Calculated properties

When (cyclopentadienyl)tris(dimethylamido)hafnium adsorbed on a full inhibitor layer of isopropanol (bound by iPrOH + OH* → C3H7O* + H2O; 5.0 per nm²) on amorphous HfO2 with 6.7 OH per nm² (1.19 nm² cell) is calculated with r2SCAN+rVV10 (remark: not checked against measurements; one patch of a glass that a learned potential made), the energy of molecular adsorption, with negative values meaning bound is -0.77 eV. We ran HSE06-D3(BJ)//r2SCAN+rVV10 on Mo(CO)6 adsorbed on a full inhibitor layer of 1-octanethiol (bound by OctSH + OH* → C8H17S* + H2O; 4.5 per nm²), less one molecule per cell, on OH-terminated amorphous Al2O3 (7.2 OH nm⁻²) (1.11 nm² cell) (remark: not checked against measurements; one patch of a glass that a learned potential made; the slab has a lower form) and found that its energy of molecular adsorption, with negative values meaning bound is -0.51 eV. We ran optB88-vdW//r2SCAN+rVV10 on (cyclopentadienyl)trimethoxohafnium adsorbed on a full inhibitor layer of acetylacetone (enol) (bound by Hacac → C5H7O2* + ½ H2; 2.5 per nm²) on clean Ru(0001) (1.57 nm² cell) (remark: not checked against measurements) and found that its energy of molecular adsorption, with negative values meaning bound is -1.04 eV. When WF6 adsorbed on OH-terminated amorphous SiO2 (4.1 OH nm⁻²) (1.45 nm² cell) is calculated with optB88-vdW//r2SCAN+rVV10 (remark: not checked against measurements; one patch of a glass that a learned potential made; the slab has a lower form), the energy of molecular adsorption, with negative values meaning bound is -0.65 eV. We ran optB88-vdW//r2SCAN+rVV10 on MoO2Cl2 adsorbed on a full inhibitor layer of butanethiol (bound by BuSH → C4H9* + S* + ½ H2; 2.7 per nm²) on clean W(110) (1.48 nm² cell) (remark: not checked against measurements; the adsorbed precursor is ionized, so this holds only at about one per cell) and found that its energy of molecular adsorption, with negative values meaning bound is -1.00 eV. We ran RPBE//r2SCAN+rVV10 on hexamethyldisilazane adsorbed on clean TiN(100) surface (1.16 nm² cell) (remark: not checked against measurements) and found that its energy of molecular adsorption, with negative values meaning bound is 0.81 eV. When bis(diethylamino)silane adsorbed on clean Cu(111) (1.48 nm² cell) is calculated with optB88-vdW//r2SCAN+rVV10 (remark: not checked against measurements), the energy of molecular adsorption, with negative values meaning bound is -1.20 eV. We ran HSE06-D3(BJ)//r2SCAN+rVV10 on Mo(CO)6 adsorbed on a full inhibitor layer of methanesulfonic acid (bound by MeSO3H + NH2* → CH3SO3* + NH3; 3.4 per nm²), less one molecule per cell, on a-Si3N4 with 4.3 NH2/nm² and 4.3 NH/nm² (1.16 nm² cell) (remark: not checked against measurements; one patch of a glass that a learned potential made; the slab has a lower form) and found that its energy of molecular adsorption, with negative values meaning bound is -0.77 eV. When diethyl disulfide adsorbed on clean Mo(110) (1.12 nm² cell) is calculated with rev-vdW-DF2//r2SCAN+rVV10 (remark: this method missed its lab check on desorption), the energy of molecular adsorption, with negative values meaning bound is -2.19 eV.